compound; symmetry; method; result; experiment
Ca3Al2Cr3O12; Ia-3d; r2SCAN+U; "mass density 3.85 g/cm^3; E_compound − E_competing phases 60 meV atom⁻¹"; -
Ti2Mo3CrC6; P-6m2; r2SCAN; "mass density 7.14 g/cm^3; E_compound − E_competing phases 40 meV atom⁻¹; cohesive energy per atom 6.70 eV atom⁻¹; density of states at the Fermi energy 0.15 per eV per atom"; -
Mo2GaO6; Pc, No. 7; r2SCAN+U; "mass density 6.05 g/cm^3; E_compound − E_competing phases 19 meV atom⁻¹"; -
Mg4Ni6Ge2O12(AsO4); Cm; r2SCAN; "mass density 5.35 g/cm^3; E_compound − E_competing phases 45 meV atom⁻¹; cohesive energy per atom 4.97 eV atom⁻¹"; -
DySi3O; P21/m, No. 11; r2SCAN+rVV10; "mass density 4.63 g/cm^3; E_compound − E_competing phases 113 meV atom⁻¹"; -
BiRhTe; Pbca; r2SCAN+rVV10; "mass density 10.25 g/cm^3; cohesive energy per atom 4.06 eV atom⁻¹"; BiRhTe (pyrite type): density = 10.61 g/cm³ (298 K, X-ray density)
Hg3Rh; Cmmm, No. 65; r2SCAN+rVV10; "mass density 13.70 g/cm^3; E_compound − E_competing phases 79 meV atom⁻¹; cohesive energy per atom 1.99 eV atom⁻¹; density of states at the Fermi energy 0.35 per eV per atom"; -
Ti7O8N3; C2/m; r2SCAN; "mass density 4.34 g/cm^3; E_compound − E_competing phases 57 meV atom⁻¹; cohesive energy per atom 6.69 eV atom⁻¹; density of states at the Fermi energy 0.24 per eV per atom"; -
Ta3TiCu3O11; C2, No. 5; r2SCAN+U; "mass density 7.65 g/cm^3; E_compound − E_competing phases 44 meV atom⁻¹"; -
Zr2ScYN4; P4/mmm, No. 123; r2SCAN; "mass density 6.20 g/cm^3; E_compound − E_competing phases 40 meV atom⁻¹; cohesive energy per atom 6.83 eV atom⁻¹; density of states at the Fermi energy 0.21 per eV per atom"; -
HgC6; P6/mmm, No. 191; r2SCAN+rVV10; "mass density 4.40 g/cm^3; cohesive energy per atom 6.64 eV atom⁻¹; density of states at the Fermi energy 0.005 per eV per atom"; -
GeSi8As7; P2/m, No. 10; r2SCAN; "mass density 3.50 g/cm^3; E_compound − E_competing phases 28 meV atom⁻¹; cohesive energy per atom 3.91 eV atom⁻¹"; -
FePrOS2; Pbcm, No. 57; r2SCAN; "mass density 5.07 g/cm^3; E_compound − E_competing phases 73 meV atom⁻¹"; -
CuLiPo; F-43m, No. 216; r2SCAN; "mass density 7.44 g/cm^3; E_compound − E_competing phases 77 meV atom⁻¹; cohesive energy per atom 2.98 eV atom⁻¹"; -
BeTaZr2B5; P3m1, No. 156; r2SCAN; "mass density 7.73 g/cm^3; E_compound − E_competing phases 47 meV atom⁻¹; cohesive energy per atom 6.91 eV atom⁻¹; density of states at the Fermi energy 0.10 per eV per atom"; -
Er2MoO6; P2/c; r2SCAN; mass density 8.08 g/cm^3; -
Y2Si7O2; R-3m; r2SCAN; "mass density 3.32 g/cm^3; E_compound − E_competing phases 39 meV atom⁻¹; cohesive energy per atom 5.49 eV atom⁻¹"; -
B2AsP; P-4m2, No. 115; r2SCAN; "mass density 4.19 g/cm^3; E_compound − E_competing phases 29 meV atom⁻¹; cohesive energy per atom 4.94 eV atom⁻¹"; -
BF3; Pm-3m; r2SCAN; "mass density 3.40 g/cm^3; E_compound − E_competing phases 911 meV atom⁻¹; cohesive energy per atom 4.29 eV atom⁻¹"; BF3 (phase not stated): density = 1.87 g/cm³ (143 K, solid, relative density)
Al4Zn4MgCaGe4; P-3m1, No. 164; r2SCAN; "mass density 4.36 g/cm^3; E_compound − E_competing phases 24 meV atom⁻¹; cohesive energy per atom 3.03 eV atom⁻¹; density of states at the Fermi energy 0.11 per eV per atom"; -
Zr3ON; R-3; r2SCAN; "mass density 6.99 g/cm^3; E_compound − E_competing phases 38 meV atom⁻¹; cohesive energy per atom 6.89 eV atom⁻¹; density of states at the Fermi energy 0.50 per eV per atom"; -
PdCs4; I4/mmm, No. 139; r2SCAN+rVV10; "mass density 2.60 g/cm^3; E_compound − E_competing phases 111 meV atom⁻¹; cohesive energy per atom 1.41 eV atom⁻¹; density of states at the Fermi energy 0.79 per eV per atom"; -
BeB4; Im-3m, No. 229; r2SCAN; "mass density 2.49 g/cm^3; E_compound − E_competing phases 1132 meV atom⁻¹; cohesive energy per atom 4.68 eV atom⁻¹; density of states at the Fermi energy 0.18 per eV per atom"; BeB4 (tetragonal): density = 2.57 g/cm³ (300 K, pycnometric)
CrMoO3; R-3; r2SCAN+U; "mass density 6.02 g/cm^3; E_compound − E_competing phases 2 meV atom⁻¹"; -